{"compound": "single N atom inserted into amorphous TiSi", "system": "mean over cells", "method": "r2SCAN on a learned potential's geometries", "remark": "a learned potential made the glass", "mean hop length along the easiest endless path [Å]": 1.2}
{"compound": "single H atom inserted into amorphous TiN", "system": "mean over cells", "method": "r2SCAN on a learned potential's geometries", "remark": "a learned potential made the glass", "mean hop length along the easiest endless path [Å]": 1.7}